Li4UO5 [I4/m], +2.25% biaxial strain in the (001) plane, other dimensions held by MACE-MPA-0 (machine-learned potential) (remark: without LO-TO splitting) -> top zone-centre optical mode 686 cm^-1
HfZrW2Si4 [Pmmm] by PET-OMat-S (machine-learned potential) (remark: without LO-TO splitting) -> top zone-centre optical mode 414 cm^-1
AgAu3Al4O8 [R-3m] by BLYP+D3(BJ) (remark: without LO-TO splitting) -> top zone-centre optical mode 703 cm^-1
GaNbO4 [Cmmm] by GGA-PBEsol (remark: without LO-TO splitting) -> top zone-centre optical mode 797 cm^-1
AlB2-type VB2 [P6/mmm] by PET-OMat-S (machine-learned potential) (remark: without LO-TO splitting) -> top zone-centre optical mode 911 cm^-1
Co3Pd2 [P4/mmm] by EAM (force field) (remark: without LO-TO splitting) -> top zone-centre optical mode 286 cm^-1
HgBe3S3Te [P3m1] by PET-MAD-S 1.6+D3(BJ) (machine-learned potential) (remark: without LO-TO splitting) -> top zone-centre optical mode 634 cm^-1
MnAl6Ga2 [P-62m] by r²SCAN (remark: without LO-TO splitting) -> top zone-centre optical mode 335 cm^-1
C6Cl2N2S4 [P21/c] by r2SCAN+D3(BJ) (remark: without LO-TO splitting) -> top zone-centre optical mode 1566 cm^-1
In2Si2S5O [Cm] by SevenNet-l3i5 (machine-learned potential) (remark: without LO-TO splitting) -> top zone-centre optical mode 773 cm^-1
SrPbZnSb2 [Cmc21] by PET-MAD-S 1.6 (machine-learned potential) (remark: without LO-TO splitting) -> top zone-centre optical mode 146 cm^-1
Y3Cu4Al2 [C2/m] by DFT-LDA (remark: without LO-TO splitting) -> top zone-centre optical mode 321 cm^-1